DFT results

MS-B86bl gives a (101̄1)-oriented surface of Al₃Co₂ in R3̄m, no. 166 (9.4 Å thick) (remark: doubtful: it includes the strain energy of another functional's geometry) a surface energy σ of 1.44 J m-2. r2SCAN gives the point defect V_Ir⁰ in Al₆Cu₂IrRu₃ in P4/mmm, no. 123 (48 atoms per supercell) a mean outward NN displacement Δr around the defect of -0.121 Å and a maximum change in position of a host atom of 0.121 Å. r2SCAN predicts that a (110) thin film of Al₃Zr₂ (~9 Å thick ({210} of the parent cubic lattice), outermost Al replaced by Sn) has an average DOS within approximately ±0.2 eV of the Fermi level of 0.696 states/eV per atom. DD-r2SCANH gives the point defect Se_Te⁰ in Se₂TeZn₃ in P3m1, no. 156 (24 atoms per supercell) a calculated widest band gap in the vicinity of the Fermi level of 1.810 eV and a calculated occupied-unoccupied gap of 1.810 eV. AM05 gives the point defect Ca_Mg (7-fold site) in Ba₂Mg₆Sn₃ in P31m, no. 157 (1 out of 18) an average DOS within approximately ±0.4 eV of the Fermi level of 0.397 states/eV per atom. WC predicts that the point defect Hᵢ⁰ in antifluorite sodium selenide (24 atoms per supercell) has a calculated occupied-unoccupied gap of 0.290 eV. HSE06 gives a (100)-oriented surface of N₂SrTi in P4/nmm, no. 129 (5.8 Å thick) a mean nearest-neighbor separation of 2.039 Å, a z_max − z_min of the slab's atomic positions of 3.911 Å and a min. internuclear distance of 1.760 Å. r2SCAN+rVV10 predicts that the point defect V_Ni⁰ (site 2 of 2) in CrNi₂Rh in F222, no. 22 (32 atoms per supercell) (remark: doubtful) has an average DOS within approximately ±0.4 eV of the Fermi level of 1.131 states/eV per atom, a spin polarization near the Fermi level of -1.22 %, a net magnetic moment of the simulation cell (spin only) of 0.854 Bohr magnetons and a highest spin magnetic moment among all atomic sites of 2.625 Bohr magnetons.